Calculated properties

Q: What does GGA-PBEsol give for monoclinic Pt-Ni-Cu-Al compound Pt2NiCu2Al7 [Cm, monoclinic]?
A: The electronic density of states near the Fermi level (within about 0.4 eV) is 0.417 states/eV per atom, the Voigt–Reuss–Hill shear modulus is 29.57 GPa, the Hill Young's modulus EH is 82.13 GPa and the Hill-averaged Poisson ratio is 0.389.